Calculated properties

ordered Sc0.25Ga0.25Al0.25In0.25N (space group Pm), cadmium substitutional on scandium, 1/4 substitution by MS-PBEl -> total spin moment m_s of the cell 0.999 μB, largest single-site spin moment (m_max) 0.372 μB
Ru3Al2B2 (100) surface (space group Cmmm), film 4.5 angstroms in thickness by HSE06 -> work function φ 4.49 eV
hexagonal lithium cadmium borate, gallium substitutional on cadmium, 1/6 substitution by HSE06 -> substitution energy E_sub 0.69 eV
Sc5CuZn4 (101) surface (space group P4/mmm), film 9.6 angstroms in thickness by LDA -> electronic density of states near the Fermi level (within about 0.2 eV) 1.083 states/eV per atom
CsHPtF6 (space group C2), neutral missing fluorine atom (site 3 of 3), 36-atom supercell by HSE06 -> calculated largest E_g near the Fermi energy 2.235 eV, calculated occupied-unoccupied gap 2.188 eV, total spin moment m_s of the cell 1 μB, largest single-site spin moment (m_max) 0.597 μB
ordered HfSnS3.5Se0.5 (space group Pm), bismuth substitutional on tin (next to 4 S and 2 Se), 1/4 substitution by PBEsol -> calculated occupied-unoccupied gap 0.000 eV
Sr5Mg, film with its surfaces parallel to the (10-10) planes, thickness ≈ 12 Å, indexed as {11-20} in the underlying hexagonal cell, Ca substituted for the outermost Sr by HSE06 -> calculated energy band gap 0.00 eV
ordered Mg0.25Hg0.25Zn0.5Se (space group I-42m), copper substitutional on zinc, 1/8 substitution by HSE06 (remark: doubtful) -> total spin moment m_s of the cell 1 μB, largest single-site spin moment (m_max) 0.252 μB
NbRh2Pt (space group P4/mmm) by r2SCAN+SOC -> electronic density of states near the Fermi level (within about 0.4 eV) 0.560 states/eV per atom
AgSeO3 (space group P21/m) by r2SCAN+D3(BJ) -> formation energy from the elements -0.47 eV atom⁻¹
Ba2FeNbO6 (barium iron niobate) (space group Fm-3m), tin substitutional on niobium, 1/4 substitution by PBEsol (remark: not the ground state; doubtful: the moment doesn't fit the electron count, so bands are partly filled on this k-mesh) -> total spin moment m_s of the cell 18.81 μB, largest single-site spin moment (m_max) 3.951 μB
tetragonal barium tungstate, sodium substitutional on tungsten, 1/8 substitution by HSE06 (remark: doubtful) -> calculated largest E_g near the Fermi energy 2.466 eV
BaMgSi (space group Pnma) by PBEsol -> formation energy from the elements -0.39 eV atom⁻¹
Mo2RhPt (space group P4/mmm), neutral missing molybdenum atom, 32-atom supercell by r2SCAN -> electronic density of states near the Fermi level (within about 0.4 eV) 0.707 states/eV per atom
MnZn (space group Pm-3m) by rSCAN -> electronic density of states near the Fermi level (within about 0.4 eV) 0.484 states/eV per atom, DOS spin polarization near E_F -41.73 %, largest single-site spin moment (m_max) 3.870 μB [experiment: Mn0.50Zn0.50 (alloy, β1, CsCl type, Pm-3m): ordered moment = 3.4 μB (for Mn, canted, total Mn moment, neutron diffraction)]
NaTi2O4 (space group Fd-3m), neutral missing sodium atom, 28-atom supercell by BEEF-vdW -> electronic density of states near the Fermi level (within about 0.4 eV) 0.337 states/eV per atom